S5 Se1 Sn3 in R3, no. 146; PBE+D3(BJ); directionally averaged hole effective mass (harmonic mean): 0.754 mₑ; excess enthalpy over a mechanical mixture of P-3m1 SnS2 and P-3m1 SnSe2: 3.075 meV atom⁻¹
sodium lanthanum hafnium oxide NaLaHf2O6 in Imm2, no. 44; GGA-PBE; directionally averaged hole effective mass (harmonic mean): 1.935 mₑ
rhombohedral chromic chloride, two-dimensional crystal, 1 monolayer; r2SCAN+rVV10; directionally averaged hole effective mass (harmonic mean): 3.032 mₑ; highest spin magnetic moment among all atomic sites: 2.955 Bohr magnetons
indium gallium phosphide In3Ga2P5 in I-4m2, no. 119; GGA-PBE; directionally averaged hole effective mass (harmonic mean): 0.133 mₑ; VRH shear modulus G: 37.11 GPa; polycrystalline Young's modulus (Hill): 93.57 GPa; elastic tensor component C11: 121.0 GPa; elastic tensor component C12: 24.81 GPa; elastic tensor component C13: 48.51 GPa
In4AlAs3PSb in P1; PBEsol+D3; directionally averaged hole effective mass (harmonic mean): 0.063 mₑ; excess enthalpy over a mechanical mixture of I-4 In4AlP4Sb and I-4 In4AlAs4Sb: 0.458 meV atom⁻¹
ZrGeSi4N8 in F-43m; SCAN; directionally averaged hole effective mass (harmonic mean): 1.638 mₑ; excess enthalpy over a mechanical mixture of Fd-3m GeSi2N4 and Fd-3m ZrSi2N4: 26.08 meV atom⁻¹
strontium calcium gold oxide SrCaAu4O8 in I-4, no. 82; revPBE (remark: doubtful); directionally averaged hole effective mass (harmonic mean): 3.889 mₑ
Br6 Ge1 Zn1 in R3, no. 146; LDA (remark: doubtful); directionally averaged hole effective mass (harmonic mean): 1.089 mₑ
Li1 O2 Sb1 in P4mm, no. 99, two-dimensional crystal, 1 monolayer; r²SCAN; directionally averaged hole effective mass (harmonic mean): 0.726 mₑ
In2 O7 Si1 Sn1 in Cm, no. 8; LDA; directionally averaged hole effective mass (harmonic mean): 2.391 mₑ
K2 Li1 Na1 O12 Ta4 in Amm2, no. 38; PW91 (remark: doubtful); directionally averaged hole effective mass (harmonic mean): 1.731 mₑ
Be2 Se3 Te1 Zn2 in Pmm2, no. 25; PBE+D3(BJ) (remark: doubtful); directionally averaged hole effective mass (harmonic mean): 0.457 mₑ